Rb3ThU2O9 (P3m1) by r2SCAN+U => electron DOS mass mde 26 m₀, effective density of states in the conduction band at 300 K 3.4e+21 cm⁻³, energy separation to the next conduction band of the same spin 0.45 eV, energy separation to the opposite-spin conduction band minimum 0.03 eV, DOS effective mass m*_DOS (holes) 23 m₀, valence-band effective DOS at 300 K 2.8e+21 cm⁻³
Cu2InRuO6 (P-1) by r²SCAN => electron DOS mass mde 3.4 m₀, effective density of states in the conduction band at 300 K 1.6e+20 cm⁻³, energy separation to the next conduction band of the same spin 0.14 eV, energy separation to the opposite-spin conduction band minimum 0.03 eV, effective hole mass 4.0 m₀, DOS effective mass m*_DOS (holes) 4.3 m₀
Cs3Cm(PO4)2 (P-3m1) by r²SCAN => electron DOS mass mde 25 m₀, effective density of states in the conduction band at 300 K 3.1e+21 cm⁻³, energy separation to the next conduction band of the same spin 0.19 eV, effective hole mass 10 m₀, DOS effective mass m*_DOS (holes) 11 m₀, valence-band effective DOS at 300 K 8.9e+20 cm⁻³
Ba3Hf2MoO9 (C2/m) by r2SCAN+U => electron DOS mass mde 1.9 m₀, effective density of states in the conduction band at 300 K 6.6e+19 cm⁻³, energy separation to the next conduction band of the same spin 0.84 eV, effective hole mass 3.9 m₀, DOS effective mass m*_DOS (holes) 4.2 m₀, valence-band effective DOS at 300 K 2.2e+20 cm⁻³
CsMnFeCl6 (P312) by r2SCAN+U+rVV10 => electron DOS mass mde 16 m₀, effective density of states in the conduction band at 300 K 1.6e+21 cm⁻³, energy separation to the next conduction band of the same spin 0.02 eV, energy separation to the opposite-spin conduction band minimum 3.00 eV, effective hole mass 9.5 m₀, DOS effective mass m*_DOS (holes) 10 m₀
Tl3Tm2BiTe6 (C2/m) by r2SCAN+rVV10 => electron DOS mass mde 0.33 m₀, effective density of states in the conduction band at 300 K 4.9e+18 cm⁻³, energy separation between the two lowest conduction bands 0.41 eV, effective hole mass 0.28 m₀, DOS effective mass m*_DOS (holes) 0.29 m₀, valence-band effective DOS at 300 K 3.9e+18 cm⁻³
Na2Y(CO3)F3 (Pbca) by r²SCAN => electron DOS mass mde 0.74 m₀, effective density of states in the conduction band at 300 K 1.6e+19 cm⁻³, energy separation between the two lowest conduction bands 0.29 eV, effective hole mass 37 m₀, DOS effective mass m*_DOS (holes) 16 m₀, valence-band effective DOS at 300 K 1.5e+21 cm⁻³
Hg2SnCl2 (R-3m) by r2SCAN+rVV10 => electron DOS mass mde 0.35 m₀, effective density of states in the conduction band at 300 K 5.3e+18 cm⁻³, energy separation between the two lowest conduction bands 1.83 eV, effective hole mass 0.83 m₀, DOS effective mass m*_DOS (holes) 1.4 m₀, valence-band effective DOS at 300 K 4.2e+19 cm⁻³
Cs2KMoCl6 (Fm-3m) by r2SCAN+U+rVV10 => electron DOS mass mde 1.8 m₀, effective density of states in the conduction band at 300 K 6.2e+19 cm⁻³, energy separation to the next conduction band of the same spin 0.09 eV, effective hole mass 3.6 m₀, DOS effective mass m*_DOS (holes) 4.3 m₀, valence-band effective DOS at 300 K 2.2e+20 cm⁻³
Mg3VO4 (Cmmm) by r2SCAN+U => electron DOS mass mde 0.38 m₀, effective density of states in the conduction band at 300 K 5.8e+18 cm⁻³, energy separation to the next conduction band of the same spin 1.42 eV, effective hole mass 3.6 m₀, DOS effective mass m*_DOS (holes) 8.5 m₀, valence-band effective DOS at 300 K 6.2e+20 cm⁻³
CsHg2MnBr8 (P-1) by r2SCAN+U+rVV10 => electron DOS mass mde 1.5 m₀, effective density of states in the conduction band at 300 K 4.8e+19 cm⁻³, energy separation to the next conduction band of the same spin 2.24 eV, energy separation to the opposite-spin conduction band minimum 1.85 eV, effective hole mass 1.7 m₀, DOS effective mass m*_DOS (holes) 1.7 m₀
orthorhombic perovskite sodium magnesium trifluoride by r²SCAN => electron DOS mass mde 0.55 m₀, effective density of states in the conduction band at 300 K 1e+19 cm⁻³, energy separation between the two lowest conduction bands 2.65 eV, effective hole mass 12 m₀, DOS effective mass m*_DOS (holes) 24 m₀, valence-band effective DOS at 300 K 3e+21 cm⁻³
RbBiSeS (R3m) by r2SCAN+rVV10 => electron DOS mass mde 0.34 m₀, effective density of states in the conduction band at 300 K 5e+18 cm⁻³, energy separation between the two lowest conduction bands 1.32 eV, effective hole mass 1.4 m₀, DOS effective mass m*_DOS (holes) 11 m₀, valence-band effective DOS at 300 K 9.4e+20 cm⁻³
gadolinium copper oxide (Gd2CuO4) (Cmce) by r²SCAN => electron DOS mass mde 3.1 m₀, effective density of states in the conduction band at 300 K 1.3e+20 cm⁻³, energy separation to the next conduction band of the same spin 3.59 eV, effective hole mass 0.60 m₀, DOS effective mass m*_DOS (holes) 2.8 m₀, valence-band effective DOS at 300 K 1.2e+20 cm⁻³
Sc2ZrMoO8 (Cmmm) by r²SCAN => electron DOS mass mde 3.0 m₀, effective density of states in the conduction band at 300 K 1.3e+20 cm⁻³, energy separation between the two lowest conduction bands 0.34 eV, effective hole mass 2.1 m₀, DOS effective mass m*_DOS (holes) 2.1 m₀, valence-band effective DOS at 300 K 7.9e+19 cm⁻³
K2AuInCl6 (P1) by r2SCAN+rVV10 => electron DOS mass mde 0.65 m₀, effective density of states in the conduction band at 300 K 1.3e+19 cm⁻³, energy separation between the two lowest conduction bands 1.41 eV, effective hole mass 5.6 m₀, DOS effective mass m*_DOS (holes) 7.7 m₀, valence-band effective DOS at 300 K 5.4e+20 cm⁻³
CoSi64 (R-3m) by r²SCAN => electron DOS mass mde 1.2 m₀, effective density of states in the conduction band at 300 K 3.2e+19 cm⁻³, energy separation to the next conduction band of the same spin 0.00 eV, energy separation to the opposite-spin conduction band minimum 0.01 eV, effective hole mass 0.56 m₀, DOS effective mass m*_DOS (holes) 1.7 m₀
IrPTe (P213) by r²SCAN => electron DOS mass mde 0.70 m₀, effective density of states in the conduction band at 300 K 1.5e+19 cm⁻³, energy separation between the two lowest conduction bands 0.59 eV, effective hole mass 0.39 m₀, DOS effective mass m*_DOS (holes) 2.1 m₀, valence-band effective DOS at 300 K 7.7e+19 cm⁻³
K5PaS5 (C2/m) by r2SCAN+rVV10 => electron DOS mass mde 25 m₀, effective density of states in the conduction band at 300 K 3.2e+21 cm⁻³, energy separation between the two lowest conduction bands 0.06 eV, effective hole mass 6.1 m₀, DOS effective mass m*_DOS (holes) 12 m₀, valence-band effective DOS at 300 K 1.1e+21 cm⁻³
UIBrF (R3m) by r2SCAN+rVV10 => electron DOS mass mde 1.1 m₀, effective density of states in the conduction band at 300 K 3.1e+19 cm⁻³, energy separation to the next conduction band of the same spin 0.37 eV, energy separation to the opposite-spin conduction band minimum 0.65 eV, effective hole mass 33 m₀, DOS effective mass m*_DOS (holes) 19 m₀
RbCdGeAs2 (P-1) by r2SCAN+rVV10 => electron DOS mass mde 0.60 m₀, effective density of states in the conduction band at 300 K 1.2e+19 cm⁻³, energy separation between the two lowest conduction bands 0.39 eV, effective hole mass 0.92 m₀, DOS effective mass m*_DOS (holes) 1.9 m₀, valence-band effective DOS at 300 K 6.5e+19 cm⁻³
C18H19N (C2) by r2SCAN+rVV10 => electron DOS mass mde 11 m₀, effective density of states in the conduction band at 300 K 9.2e+20 cm⁻³, energy separation between the two lowest conduction bands 0.01 eV, effective hole mass 18 m₀, DOS effective mass m*_DOS (holes) 9.3 m₀, valence-band effective DOS at 300 K 7.1e+20 cm⁻³
C7H10N2O2 (P-1) by r2SCAN+rVV10 => electron DOS mass mde 13 m₀, effective density of states in the conduction band at 300 K 1.1e+21 cm⁻³, energy separation between the two lowest conduction bands 0.02 eV, effective hole mass 8.0 m₀, DOS effective mass m*_DOS (holes) 9.0 m₀, valence-band effective DOS at 300 K 6.7e+20 cm⁻³
Ca2CrAsO6 (P21/m) by r2SCAN+U => electron DOS mass mde 1.1 m₀, effective density of states in the conduction band at 300 K 3e+19 cm⁻³, energy separation to the next conduction band of the same spin 0.72 eV, effective hole mass 5.1 m₀, DOS effective mass m*_DOS (holes) 4.9 m₀, valence-band effective DOS at 300 K 2.8e+20 cm⁻³
Sr2LuNbO6 (P21/c) by r²SCAN => electron DOS mass mde 1.1 m₀, effective density of states in the conduction band at 300 K 2.7e+19 cm⁻³, energy separation between the two lowest conduction bands 0.04 eV, effective hole mass 2.6 m₀, DOS effective mass m*_DOS (holes) 3.9 m₀, valence-band effective DOS at 300 K 2e+20 cm⁻³
OsO(PO4) (C2/c) by r²SCAN => electron DOS mass mde 5.0 m₀, effective density of states in the conduction band at 300 K 2.8e+20 cm⁻³, energy separation to the next conduction band of the same spin 0.06 eV, effective hole mass 0.71 m₀, DOS effective mass m*_DOS (holes) 3.1 m₀, valence-band effective DOS at 300 K 1.3e+20 cm⁻³
C10H17Cl3CuN4O (P-1) by r2SCAN+rVV10 => electron DOS mass mde 14 m₀, effective density of states in the conduction band at 300 K 1.4e+21 cm⁻³, energy separation to the next conduction band of the same spin 2.58 eV, effective hole mass 23 m₀, DOS effective mass m*_DOS (holes) 9.2 m₀, valence-band effective DOS at 300 K 7e+20 cm⁻³
Sr2LaFe3O9 (P-3m1) by r2SCAN+U => electron DOS mass mde 0.97 m₀, effective density of states in the conduction band at 300 K 2.4e+19 cm⁻³, energy separation to the next conduction band of the same spin 1.18 eV, effective hole mass 2.7 m₀, DOS effective mass m*_DOS (holes) 8.3 m₀, valence-band effective DOS at 300 K 6e+20 cm⁻³
Ba2MnNbO6 (I4/mmm) by r2SCAN+U => electron DOS mass mde 2.1 m₀, effective density of states in the conduction band at 300 K 7.6e+19 cm⁻³, energy separation to the next conduction band of the same spin 1.22 eV, effective hole mass 0.77 m₀, DOS effective mass m*_DOS (holes) 1.9 m₀, valence-band effective DOS at 300 K 6.3e+19 cm⁻³
CsNaHgF6 (P312) by r²SCAN => electron DOS mass mde 16 m₀, effective density of states in the conduction band at 300 K 1.6e+21 cm⁻³, energy separation to the next conduction band of the same spin 0.00 eV, DOS effective mass m*_DOS (holes) 24 m₀, valence-band effective DOS at 300 K 3e+21 cm⁻³, spacing between the uppermost valence band and the next one of like spin 0.00 eV
Sr5Sb2O2 (Ima2) by r2SCAN+rVV10 => electron DOS mass mde 0.81 m₀, effective density of states in the conduction band at 300 K 1.8e+19 cm⁻³, energy separation between the two lowest conduction bands 0.00 eV, effective hole mass 0.54 m₀, DOS effective mass m*_DOS (holes) 1.1 m₀, valence-band effective DOS at 300 K 3.1e+19 cm⁻³
BaPa2N4 (Fd-3m) by r²SCAN => electron DOS mass mde 2.2 m₀, effective density of states in the conduction band at 300 K 8.3e+19 cm⁻³, energy separation between the two lowest conduction bands 0.00 eV, effective hole mass 1.6 m₀, DOS effective mass m*_DOS (holes) 3.1 m₀, valence-band effective DOS at 300 K 1.4e+20 cm⁻³